{"formula": "cubic Te₃Se", "sg": "Im3̄m", "xc": "r2SCAN", "N(E) within ~0.4 eV of EF [states/eV per atom]": 0.568}
{"formula": "trigonal CuZnS₂", "sg": "P3m1", "case": "neutral zinc-on-copper antisite, 36-atom supercell at +2% (0001) epitaxial strain", "xc": "r2SCAN", "N(E) within ~0.4 eV of EF [states/eV per atom]": 0.462}
{"formula": "rhombohedral Ag₃Au₂Bi", "sg": "R32", "xc": "PBE", "N(E) within ~0.4 eV of EF [states/eV per atom]": 0.310, "enthalpy of mixing ΔH_mix from the R32 end members Au₅Bi and Ag₅Bi [meV/atom]": -25.81}
{"formula": "rhombohedral FeNiC₂O₆", "sg": "R3̄", "xc": "r2SCAN", "N(E) within ~0.4 eV of EF [states/eV per atom]": 0.272, "spin polarization around the Fermi energy [%]": -100, "maximum spin magnetic moment on a single atom [μB]": 3.519}
{"formula": "triclinic Sn₃Si₅", "sg": "P1", "case": "substitutional arsenic impurity at the silicon site (site 4 of 5), 1-in-20 replacement", "xc": "LDA", "N(E) within ~0.4 eV of EF [states/eV per atom]": 0.216}
{"formula": "monoclinic PtSeTe", "sg": "Cm", "xc": "rev-vdW-DF2", "N(E) within ~0.4 eV of EF [states/eV per atom]": 0.348}
{"formula": "NbWS3Se", "case": "sheet", "xc": "r2SCAN", "N(E) within ~0.4 eV of EF [states/eV per atom]": 0.398}
{"formula": "monoclinic TiTaSi₄", "sg": "C2/m", "xc": "PBEsol", "N(E) within ~0.4 eV of EF [states/eV per atom]": 0.418}